Computed values

Formula & Case & Theory & Mean O-Ti bond length to the surface [Å] & Average Bader charge on each molecule's largest adsorbed fragment [e] & Dipole moment change per cell with respect to the uninhibited surface (positive end outward = positive) [e Å] \\
\hline
TiN(100) (clean surface) & inhibitor layer of methanesulfonic acid (bound by MeSO3H → CH3SO3* + ½ H2), 1.78 nm² periodic slab, molecular surface concentration 0.6 nm⁻² & r2SCAN+rVV10 & 2.15 & -0.82 & -0.04 \\